First-principles data

Compound  Space group  Theory  Reflectance (450 nm) [%]  Reflectance (550 nm) [%]  Reflectance (633 nm) [%]  Reflectance (650 nm) [%]
Fe2As  P4/nmm  r2SCAN meta-GGA  45  50  55  55
ZrRh3Ge2  P6_3/mmc  r2SCAN meta-GGA  48  44  44  45
TiTaZn4  F-43m  r2SCAN meta-GGA  47  53  54  54
Sc6MgIn  P4/mmm  r2SCAN meta-GGA  40  49  58  58
Sc3CuAl3Sn2  P-62m  r2SCAN meta-GGA  48  51  56  57
Heusler GdCu2In  -  r2SCAN meta-GGA  35  60  63  62
Y2Ni3P4  P-4m2  r2SCAN meta-GGA  43  43  46  46
Ru2TaSn  I4/mmm  r2SCAN meta-GGA  56  50  47  46
MgZr3N  C2/m  r2SCAN meta-GGA  51  53  54  54
Mg3Zn11  Immm  r2SCAN meta-GGA  81  78  74  74
RuZn2Al  Immm  r2SCAN meta-GGA  41  47  49  49
Zn5GaAl6  P2/m  r2SCAN meta-GGA  87  83  75  74
Au2SbSe  R-3m  r2SCAN meta-GGA  64  68  68  69
MnNiRh2  P4/mmm  r2SCAN meta-GGA  66  65  69  70
MgZn2Cr3O8  R-3m  r2SCAN+U  15  13  12  12
NbNiPd  Pmmn  r2SCAN meta-GGA  55  54  56  56
AuSnSb2  Cmmm  r2SCAN+rVV10  85  87  87  87
SrIrGa  P4/nmm  r2SCAN meta-GGA  37  50  54  55
Ag2Au9Ge  P4/mmm  r2SCAN meta-GGA  54  68  75  75
ScRhGe  P-62m  r2SCAN meta-GGA  48  44  46  46
YMgPt4  F-43m  r2SCAN meta-GGA  57  57  53  53
Y3NbN4  Cmmm  r2SCAN meta-GGA  19  15  41  47
AuBi2Te  R-3m  r2SCAN+rVV10  80  81  84  85
Zr3NiPt2Zn3  P-62m  r2SCAN meta-GGA  54  59  60  60
Sr2CaPd4Ga3  P-4m2  r2SCAN meta-GGA  42  54  62  63
Ba2Pt3ZnSn4  P-4m2  r2SCAN meta-GGA  44  60  62  62
TaRuRhGa  I-4m2  r2SCAN meta-GGA  52  50  48  48
Ir2FeAl  Fm-3m  r2SCAN meta-GGA  55  53  51  50
NaCl-type PuBi  -  r2SCAN+rVV10  34  34  41  42
ScPd3Au2  Cmmm  r2SCAN meta-GGA  51  52  51  51
CaRhIrGa2  P4/nmm  r2SCAN meta-GGA  58  61  62  62
Ir5Ga6  Immm  r2SCAN meta-GGA  42  57  56  56